HfO2 (Pca21), interstitial H, charge 0, spin 1/2, about C1 symmetry, nucleus: O with 4 Hf at 2.11 to 2.25 Å, 2.58 Å from the atom with the most spin by DD-PBE0 on HSE06 geometries (remark: this charge is never the stable one; the electron may be partly the host's own) -> isotropic ¹⁷O hyperfine coupling a -10.9 MHz, axial ¹⁷O hyperfine coupling b (A∥ = a + 2b) -3.58 MHz, quadrupole coupling eQVzz/h of ¹⁷O -1.33 MHz, net spin on the atom (in its Voronoi cell) 0.034 electrons
α-Al2O3 (R-3c), interstitial H next to interstitial H, charge -1, spin 1/2, about C1 symmetry, nucleus: O with 4 Al at 1.86 to 1.95 Å and 1 H at 2.03 Å, 2.03 Å from the atom with the most spin by DD-PBE0 on HSE06 geometries (remark: this charge is never the stable one) -> isotropic ¹⁷O hyperfine coupling a -40.2 MHz, axial ¹⁷O hyperfine coupling b (A∥ = a + 2b) -9.30 MHz, quadrupole coupling eQVzz/h of ¹⁷O 2.19 MHz, net spin on the atom (in its Voronoi cell) 0.050 electrons
monoclinic zirconium(IV) oxide (P2_1/c, #14), Ge atom occupying a Zr lattice site (Ge_Zr), charge +1, spin 1/2, about C1 symmetry, nucleus: O with 3 Zr at 2.14 to 2.21 Å, with the most spin by PBEsol on HSE06 geometries -> isotropic ¹⁷O hyperfine coupling a -24.0 MHz, axial ¹⁷O hyperfine coupling b (A∥ = a + 2b) -82.9 MHz, quadrupole coupling eQVzz/h of ¹⁷O -7.77 MHz, net spin on the atom (in its Voronoi cell) 0.542 electrons
α-quartz silicon(IV) oxide (P3_221, #154), C–Cu defect pair (C_O–Cu_i), charge 0, spin 1/2, about C1 symmetry, nucleus: O with 2 Si at 1.61 to 1.63 Å, 3.71 Å from the atom with the most spin by r²SCAN on HSE06 geometries (remark: in a test radical the isotropic part was over 25% off the all-electron value) -> isotropic ¹⁷O hyperfine coupling a -5.51 MHz, axial ¹⁷O hyperfine coupling b (A∥ = a + 2b) -0.94 MHz
indium gallium zinc oxide (InGaZnO4) (P2/m, #10), S atom occupying an O lattice site (S_O), Ga and Zn ordered in rows, charge +3, spin 1/2, on the O site with 3 In and 1 Zn at a mean 2.12 Å, about C1 symmetry, nucleus: O with 1 Zn at 2.02 Å, 2 In at 2.16 to 2.20 Å and 1 S at 2.27 Å, 2.27 Å from the atom with the most spin by PBEsol on HSE06 geometries (remark: this charge is never the stable one) -> isotropic ¹⁷O hyperfine coupling a -68.3 MHz, axial ¹⁷O hyperfine coupling b (A∥ = a + 2b) -39.9 MHz, quadrupole coupling eQVzz/h of ¹⁷O -3.54 MHz, net spin on the atom (in its Voronoi cell) 0.261 electrons
rutile titanium(IV) oxide (P4_2/mnm, #136), O vacancy defect (Vac_O), charge 0, spin 1, about C1 symmetry, nucleus: O with 3 Ti at 1.87 to 2.00 Å, 4.04 Å from the atom with the most spin by PBEsol on HSE06 geometries -> isotropic ¹⁷O hyperfine coupling a 2.44 MHz, axial ¹⁷O hyperfine coupling b (A∥ = a + 2b) -1.13 MHz, net spin on the atom (in its Voronoi cell) 0.013 electrons
hafnium zirconate (HfZrO4) (Pc, #7), O self-interstitial (O_i), polar orthorhombic phase, Hf and Zr in alternate (001) planes, charge -1, spin 1/2, about C1 symmetry, nucleus: O with 1 Zr at 2.05 Å and 2 Hf at 2.05 to 2.19 Å, 2.37 Å from the atom with the most spin by DD-PBE0 on HSE06 geometries (remark: this charge is never the stable one) -> isotropic ¹⁷O hyperfine coupling a -4.38 MHz, axial ¹⁷O hyperfine coupling b (A∥ = a + 2b) -3.42 MHz, quadrupole coupling eQVzz/h of ¹⁷O 1.10 MHz, net spin on the atom (in its Voronoi cell) 0.018 electrons
cubic diindium trioxide, N–N defect pair (N_O–N_O), charge +1, spin 1/2, about C2 symmetry, nucleus: O with 4 In at 2.13 to 2.24 Å, 2.77 Å from the atom with the most spin, mean of 2 alike by r²SCAN on HSE06 geometries (remark: in a test radical the isotropic part was over 25% off the all-electron value) -> isotropic ¹⁷O hyperfine coupling a -16.2 MHz, axial ¹⁷O hyperfine coupling b (A∥ = a + 2b) -4.65 MHz